borophosphosilicate glass (BPSG) with 3 B and 2 P atoms per 14 Si atoms (Si₂₈B₆P₄O₇₅ cell), reaction B-O + NH3 → B-NH2 + H-O of one molecule with one B-O bond, at one 1.37 Å bond picked as typical, with the attacked B bonded to 3 O, and the leaving O to 1 B and 1 Si at an angle of 138° to the bond, with the molecule beside it, before it reacts; r2SCAN+rVV10 (remark: the glass is a bond-switching model); distance from the attacked B to the leaving O 1.45 Å; distance from the attacked B to the molecule's N 1.65 Å; distance from the molecule's N to the transferred H 1.02 Å; distance from the leaving O to the transferred H 2.54 Å